Calculations on Ta on the Zr site (Ta<sub>Zr</sub>) (12-fold site) in Rh<sub>4</sub>TiZr<sub>3</sub> in P4/mmm, #123 (1 out of 12) with HSE06 yield an electronic density of states near the Fermi level (within about 0.4 eV) of 0.628 states/eV per atom.
Calculations on Al<sub>2</sub>Sr<sub>3</sub>Si<sub>2</sub> in Immm, #71 with PBEsol yield an electronic density of states near the Fermi level (within about 0.4 eV) of 0.361 states/eV per atom.
Calculations on a neutral Ge self-interstitial (Ge<sub>i</sub>) in IrMgSrGe<sub>2</sub> in I-4m2, #119 (25-atom simulation cell) with r2SCAN yield an electronic density of states near the Fermi level (within about 0.4 eV) of 0.422 states/eV per atom.
Calculations on SnCuMgS<sub>4</sub> in Imma, #74 with PBEsol yield an electronic density of states near the Fermi level (within about 0.4 eV) of 0.631 states/eV per atom.
Calculations on a neutral Nb antisite on the Zr site (Nb<sub>Zr</sub>) in NbZrHf<sub>2</sub>N<sub>4</sub> in Pmm2, #25 (32-atom simulation cell) with PBEsol yield an electronic density of states near the Fermi level (within about 0.4 eV) of 0.328 states/eV per atom.
With PBEsol, we obtain for a neutral interstitial N atom (N<sub>i</sub>) in Th<sub>7</sub>Te<sub>12</sub> in P-6, #174 (38-atom simulation cell) an electronic density of states near the Fermi level (within about 0.4 eV) of 0.328 states/eV per atom.
Calculations on MnPt2Zn8 in Immm with SOGGA (remark: not the ground state) yield an electronic density of states near the Fermi level (within about 0.4 eV) of 0.388 states/eV per atom, a spin polarisation of the electronic states near the Fermi level of -20.54 % and a highest spin moment of any atom of 3.157 Bohr magnetons.
Calculations on Ni on the Zn site (Ni<sub>Zn</sub>) (next to 4 Ag and 8 Zn) in Zn<sub>5</sub>Ag<sub>4</sub> in I4/mmm, #139 (1 out of 15) with AM05 yield an electronic density of states near the Fermi level (within about 0.4 eV) of 0.287 states/eV per atom.
With HSE06, we obtain for Hf<sub>3</sub>C<sub>2</sub>N in P-3m1, #164 an electronic density of states near the Fermi level (within about 0.4 eV) of 0.121 states/eV per atom.
Calculations on Co<sub>4</sub>BC in Fdd2, #43 with WC yield an electronic density of states near the Fermi level (within about 0.4 eV) of 1.087 states/eV per atom.
Calculations on Pd<sub>4</sub>W in R-3m, #166 with r²SCAN+SOC yield an electronic density of states near the Fermi level (within about 0.4 eV) of 1.042 states/eV per atom.
With HSE06, we obtain for a neutral Mo vacancy (next to 12 Al) in Mo2CuAl9 in P312 (36-atom cell) an electronic density of states near the Fermi level (within about 0.4 eV) of 0.352 states/eV per atom.
With HSE06, we obtain for VNb<sub>4</sub>TaC<sub>3</sub> in P3m1, #156 an electronic density of states near the Fermi level (within about 0.4 eV) of 0.282 states/eV per atom.
Calculations on MnPt<sub>2</sub>Fe in Cmmm, #65 with PBEsol yield an electronic density of states near the Fermi level (within about 0.4 eV) of 1.094 states/eV per atom, a spin polarisation of the electronic states near the Fermi level of -7.84 %, a Voigt–Reuss–Hill shear modulus of 91.82 GPa, an isotropic Young's modulus in the Voigt–Reuss–Hill (VRH) scheme of 237.3 GPa, a highest spin moment of any atom of 3.158 Bohr magnetons and a Poisson's ratio (Voigt–Reuss–Hill average) of 0.292.
With r²SCAN+SOC, we obtain for Mg substituting for Sc in ScBiRu2O6 in R3 (1 in 4) (remark: doubtful: the average over energy may be far from the value at the Fermi level itself, and can even change the other way) an electronic density of states near the Fermi level (within about 0.4 eV) of 0.661 states/eV per atom.
With r2SCAN, we obtain for Y2Co2Zn in P4/mbm an electronic density of states near the Fermi level (within about 0.4 eV) of 0.860 states/eV per atom.